Computed values

When a substitutional nitrogen impurity at the oxygen site paired with a substitutional nitrogen impurity at the oxygen site in wurtzite ZnO in P63mc (charge +1, spin 1/2, about C1 symmetry, nucleus: Zn with 3 O at 1.91 to 1.93 Å and 1 N at 2.10 Å, 2.1 Å from the atom with the most spin) is calculated with HSE06 (remark: this charge is never the stable one), the CQ(⁶⁷Zn) is 39.8 MHz, the electric field gradient asymmetry parameter is 0.19, the spin-up minus spin-down electron count in the atom's Voronoi cell is 0.024 electrons, the PAW-sphere s spin population of the atom is 0.005 electrons, the p-orbital spin population in the atom's PAW sphere is 0.011 electrons and the d-orbital spin population in the atom's PAW sphere is 0.007 electrons. When the [Co(N2H4)(H2O)5]2+ cation in aqueous media (octahedral, quartet, ligand bound by 1 amine N; ligand, in any protonation state: hydrazine) is calculated with ωB97M-V/SMD//B3LYP-D4 with 12 explicit outer waters, the net IAO charge on the outer-sphere waters is 0.37 e. We ran HSE06 on a substitutional lead impurity at the carbon site in 4H-SiC in P63mc (4H structure, h site of the C sublattice, charge-neutral defect) (remark: from a small supercell, whose images affect the defect strongly) and found that its shortest Pb–Si distance around Pb (×3) is 2.28 Å, its Pb–Si bond-stretching stiffness for each of the 3 Si atoms closest to Pb is 18.8 eV/Å², its Pb–Si distance (4th nearest Si atom) is 2.30 Å and its Pb–Si stretching force constant for the 4th nearest Si atom is 17.2 eV/Å². When single Cs atom on freestanding 1H-MoS2 monolayer with an S divacancy formed by removing the top and bottom S atoms of one column (at the highest point of the minimum-energy path through the sheet) is calculated with r2SCAN+rVV10, the deformation energy of the sheet is 5.91 eV. When H interstitial in low-density amorphous InGaZnO4 (5.53 g/cm³) (mean over 3 sites with 1 In and 1 Zn nearby) is calculated with HSE06 (remark: a learned potential made the glass; not checked against measurements; in r2SCAN it would probably ionise first at some sites; a larger cell would probably lower r2SCAN's barrier at some sites), the smallest single-jump barrier for metal-bonded H to form a hydroxyl group, charge state -1 is 1.04 eV. We ran LDA on polar orthorhombic (Pca21) Hf0.5Zr0.5O2 with Y on 6.25% of the cation sites and compensating vacancies on 1.56% of the O sites ((111) film at +1% biaxial strain, one quasi-random Hf15Zr15Y2O63 cell, single domain, axis 1 the long one and 3 along the polarization as counted from fluorite) (remark: not checked against measurements) and found that its second-order elastic constant C44 is 82 GPa, its second-order elastic constant C55 is 77 GPa and its second-order elastic constant C66 is 114 GPa. We ran HSE06 + Boltzmann transport with a constant relaxation time on InAuY in P-62m (r2SCAN-optimized geometry) (remark: the same calculation in r2SCAN missed its lab check on Hall coefficients for a constant mean free path; so anisotropic that a polycrystal's value can lie far from the mean) and found that its normal Hall coefficient at 295 K (low field along a, negative for n-type conduction) is 3.43 ×10⁻¹⁰ m³/C, its low-field ordinary RH (295 K, H ∥ c) is 72.1 ×10⁻¹⁰ m³/C and its ordinary RH at 295 K (low-field limit, directional average, negative if electron-like) is 26.3 ×10⁻¹⁰ m³/C. When the Nb(CH2)_ads → Nb_ads + CH2_ads step on the Si-terminated NbSi2(10-12) surface is calculated with harmonic transition-state theory on RPBE//rev-vdW-DF2 (remark: the surface itself rearranges), the log10 of the reverse rate constant in s⁻¹ at 300 °C, per site at unit coverages is 7.1.